Calculated properties

a-MoO3 with 4.1 OH/nm² (Mo native oxide model), reaction MoCl5 → MoCl4* + Cl* at a full inhibitor layer of ethanol (bound by EtOH + OH* → C2H5O* + H2O; 3.4 per nm²), less one molecule per cell,, 1.46 nm² periodic slab model / rev-vdW-DF2//r²SCAN+rVV10 (remark: not checked against measurements; one patch of a glass that a learned potential made) / reaction energy (from the separated reactants to the adsorbed products): -1.35 eV
Cl-terminated Si(001)-(2×1), reaction AsH3(g) + Cl* → AsH2* + HCl(g) (exchange with a surface group; the two bonds swap partners) at a surface Si atom, computational cell spanning 2.36 nm^2 / r²SCAN+rVV10 / zero-point correction to the activation barrier (from the adsorbed state): -0.03 eV / zero-point correction to the transition-state energy (relative to the separated reactants): -0.01 eV / zero-point correction to the adsorption energy before reaction: 0.02 eV / zero-point correction to the reaction energy (from the separated reactants to the separated products): -0.01 eV